compound, space group, system, method, result
Sr2Ru3O8, C2/m, -, PBE0, theoretical Eg 2.7 eV
Ti6ZnSn, P-6m2, -, r2SCAN meta-GGA, mass density 5.70 g/cm³; energy relative to the most stable decomposition products 30 meV atom⁻¹; cohesive energy Ec 4.31 eV per atom; density of states at the Fermi level 0.44 per eV per atom
KScO2, No. 166, -, r2SCAN meta-GGA, V/N 14 Å³ per atom
Li2BiTe3, No. 2, -, r2SCAN meta-GGA, V/N 31 Å³ per atom
Th2Mn2Co15, No. 166, -, "r2SCAN+DMFT at 600 K with a fixed double counting, paramagnetic", DMFT gap in the paramagnetic phase 0.0 eV; max. local √⟨m_z²⟩ (DMFT) 3.30 μ_B; local magnetic moment at long times in dynamical mean-field theory 2.96 μ_B
Ta3Ni4, No. 139, -, r2SCAN meta-GGA, elastic shear modulus 90 GPa; modulus of elasticity in tension 239 GPa
Co3InC, Pm-3m, -, r2SCAN meta-GGA, elastic shear modulus 107 GPa; modulus of elasticity in tension 274 GPa
quadruple perovskite GdCu3Fe4O12, -, -, r2SCAN+U, "stabilisation energy of spiral magnetic order with respect to the lowest-energy collinear order 0.0 meV per magnetic atom; fractional lowering of the spin-twist energy by competing exchange 10 %; spin-spiral turn angle between the closest neighbors that turn, measured from collinear alignment 0.00 degrees; spin-spiral twist rate q 0 ° per nm"
NdRuBr, P-3m1, (0001) surface, r2SCAN+rVV10, E_vac − EF 4.7 eV
AgPt2Se3, No. 164, -, r2SCAN+rVV10, mass density 10.00 g/cm³; energy relative to the most stable decomposition products -13 meV atom⁻¹; cohesive energy Ec 4.28 eV per atom
BaBS3, No. 14, -, diffusion Monte Carlo on cohesion (with LDA's fixed nodes), DMC cohesive energy 4.60 eV per atom
TiCoPt, No. 63, (151) surface, r2SCAN meta-GGA, E_vac − EF 4.5 eV